{"formula": "Mn2Al5", "sg": "P63/mmc", "case": "(11-20) surface, slab: large", "xc": "r2SCAN", "meta-GGA (r2SCAN) adsorption energy for *Cl [eV]": -1.56}
{"formula": "Ti3ZnO", "sg": "Cmcm", "case": "(130) surface, slab: large", "xc": "r2SCAN", "meta-GGA (r2SCAN) adsorption energy for *Cl [eV]": -2.86}
{"formula": "NdIr2Zn9", "sg": "I41/amd", "case": "(110) surface, slab: large", "xc": "r2SCAN", "meta-GGA (r2SCAN) adsorption energy for *Cl [eV]": -1.95, "ΔE_OH* (r2SCAN) [eV]": -1.19, "ΔE(Cl*) − ΔE(OH*) computed with r2SCAN [eV]": -0.753}
{"formula": "Co3Ga4", "sg": "R-3m", "case": "(0001) surface", "xc": "r2SCAN", "meta-GGA (r2SCAN) adsorption energy for *Cl [eV]": -1.281}